First-principles data

crystal; symmetry; system; functional; result; measured
Ti4Al2Te; P4/nmm; -; r2SCAN meta-GGA; "calculated density 5.11 g/cm³; energy above the convex hull of competing phases 41 meV/atom; E_coh 4.51 eV atom⁻¹; density of states at the Fermi energy 0.65 per eV per atom"; -
La4Y2O9; C2/m; -; r2SCAN meta-GGA; "calculated density 6.28 g/cm³; energy above the convex hull of competing phases 41 meV/atom; E_coh 7.00 eV atom⁻¹"; -
vanadium diantimonide; I4/mcm, #140; no spin; r2SCAN meta-GGA; "calculated density 8.11 g/cm³; E_coh 3.29 eV atom⁻¹; density of states at the Fermi energy 0.754 per eV per atom"; -
Ba3Hf2O7; I4/mmm, #139; -; r2SCAN meta-GGA; "calculated density 7.70 g/cm³; energy above the convex hull of competing phases -1 meV/atom; E_coh 6.75 eV atom⁻¹"; -
Mg10Mn3O16; C2/m; -; r2SCAN+U; "calculated density 3.85 g/cm³; energy above the convex hull of competing phases 71 meV/atom"; -
barium ozonide; C2/m, #12; -; r2SCAN+rVV10; "calculated density 3.79 g/cm³; E_coh 3.60 eV atom⁻¹"; -
NiAsTe; P213; -; r2SCAN meta-GGA; "calculated density 7.72 g/cm³; energy above the convex hull of competing phases 60 meV/atom; E_coh 3.45 eV atom⁻¹; density of states at the Fermi energy 0.48 per eV per atom"; -
SrPb2Cd2S3F4; P-4m2, #115; -; r2SCAN meta-GGA; "calculated density 6.10 g/cm³; E_coh 3.87 eV atom⁻¹"; -
fluorite-type copper dialuminide; -; -; r2SCAN meta-GGA; "calculated density 4.14 g/cm³; energy above the convex hull of competing phases -51 meV/atom; E_coh 3.90 eV atom⁻¹; density of states at the Fermi energy 0.27 per eV per atom"; CuAl2 (θ, I4/mcm): density = 4.27 g/cm³
Sc2Zr3WN6; C2/m, #12; -; r2SCAN meta-GGA; "calculated density 7.67 g/cm³; energy above the convex hull of competing phases 83 meV/atom; E_coh 6.88 eV atom⁻¹; density of states at the Fermi energy 0.26 per eV per atom"; -
Nd3Y4Pt3; P63mc, #186; -; r2SCAN meta-GGA; "calculated density 8.13 g/cm³; energy above the convex hull of competing phases 17 meV/atom; density of states at the Fermi energy 1.07 per eV per atom"; -
BaCuTeF; P21/m, #11; -; r2SCAN meta-GGA; "calculated density 6.27 g/cm³; E_coh 4.40 eV atom⁻¹"; -
Cs3KIrSi22; P42/mmc, #131; -; r2SCAN meta-GGA; "calculated density 3.65 g/cm³; energy above the convex hull of competing phases 62 meV/atom; E_coh 4.23 eV atom⁻¹; density of states at the Fermi energy 0.29 per eV per atom"; -
Cu4Au2Te; P4/nmm, #129; -; r2SCAN meta-GGA; "calculated density 11.82 g/cm³; E_coh 3.55 eV atom⁻¹; density of states at the Fermi energy 0.28 per eV per atom"; -
TeO2F2; P21/c; -; r2SCAN meta-GGA; "calculated density 5.08 g/cm³; energy above the convex hull of competing phases -5 meV/atom; E_coh 3.47 eV atom⁻¹"; -
perovskite samarium manganite; -; -; r2SCAN+U; "calculated density 7.12 g/cm³; energy above the convex hull of competing phases -56 meV/atom"; -
La4CuGaAs2F2; P63/mmc; -; r2SCAN meta-GGA; "calculated density 6.13 g/cm³; E_coh 5.06 eV atom⁻¹; density of states at the Fermi energy 0.358 per eV per atom"; -
Mo3Re2C; P4132, #213; -; DFT (PBEsol); "calculated density 13.81 g/cm³; energy above the convex hull of competing phases 75 meV/atom; density of states at the Fermi energy 0.85 per eV per atom"; -
Cd2Cr3IrS8; P4332, #212; -; r2SCAN meta-GGA; "calculated density 5.09 g/cm³; energy above the convex hull of competing phases 12 meV/atom; E_coh 4.00 eV atom⁻¹"; -
Ti2VSi2; P4/mbm; -; r2SCAN meta-GGA; "calculated density 4.66 g/cm³; energy above the convex hull of competing phases 56 meV/atom; E_coh 5.42 eV atom⁻¹; density of states at the Fermi energy 0.40 per eV per atom"; -
MnInF3; Pm-3m, #221; -; r2SCAN+U; "calculated density 4.94 g/cm³; energy above the convex hull of competing phases 60 meV/atom"; -
Ba2LuAgO3Te; P4/nmm, #129; -; SCAN; calculated density 7.31 g/cm³; -
Ba4Zn3Al4Si16; P-43n, #218; -; r2SCAN meta-GGA; "calculated density 3.64 g/cm³; energy above the convex hull of competing phases 45 meV/atom; E_coh 3.99 eV atom⁻¹; density of states at the Fermi energy 0.35 per eV per atom"; -
Cs4ZnSe4; P21/m; -; r2SCAN+rVV10; "calculated density 4.26 g/cm³; energy above the convex hull of competing phases 78 meV/atom; E_coh 2.88 eV atom⁻¹"; -